formula & symmetry & case & functional & result \\
\hline
Ti₂CrPd & P4/mmm & - & r2SCAN & interband contribution to ε2 at 0.5 eV 53; interband contribution to ε2 at 0.75 eV 38; interband contribution to ε2 at 1 eV 35; interband contribution to ε2 at 1.25 eV 33; interband contribution to ε2 at 1.5 eV 29; interband contribution to ε2 at 2 eV 20 \\
Pt₈Te & I4/mmm & - & r2SCAN & E_form 0.0 eV per atom \\
Li2CdSiS4 & I-4 & - & r²SCAN shifted to the HSE06 gap & no(589 nm) 2.17; n (E ∥ c, λ = 589 nm) 2.19 \\
CaY4S4 & C2/m & - & r2SCAN & volume per atom 23 Å³ per atom \\
KNaSe₅ & Cm & - & HSE06 & calculated band gap Eg 1.2 eV \\
BaSr₂CaPt & P4/mmm & - & r2SCAN & Ba 5d contribution to N(EF) in states per eV per Ba atom 1.12; Sr 4d contribution to N(EF) in states per eV per Sr atom 0.51; Ca 3d contribution to N(EF) in states per eV per Ca atom 0.32; Pt 5d contribution to N(EF) in states per eV per Pt atom 0.081 \\
Rb₂AmTe₃O₁₂ & R-3m & - & r2SCAN & electron band mass 5.80 mₑ \\
Cs3Ca2PuCl9 & P-3m1 & - & r²SCAN+U & site-projected magnetic moment of Pu 5.46 Bohr magnetons \\
NiRuIr & Imm2 & recoil-free γ-ray resonance absorption by iridium-193 & r2SCAN & δIS (Ir, rel. to Ir metal) 1.01 mm/s \\
BaAg₂Ga₆ & Immm & - & r2SCAN & reflectivity at 450 nm 60 %; reflectivity at 550 nm 61 %; reflectivity at 633 nm 60 %; reflectivity at 650 nm 60 % \\
Mg₂In₂S₅ & R3m & - & r²SCAN+rVV10 shifted to the HSE06 gap & calculated blueshift of the absorption onset from the bandgap 0.35 eV; lowest photon energy with direct absorption coefficient α_dir ≥ 10 μm⁻¹ 2.80 eV; direct absorption coefficient at 589 nm 0.43 per μm; limiting efficiency of a 0.5-micrometre-thick solar cell based on the direct absorption spectrum 16.0 % \\
SrPH & R3m & - & HSE06 & calculated band gap Eg 1.6 eV \\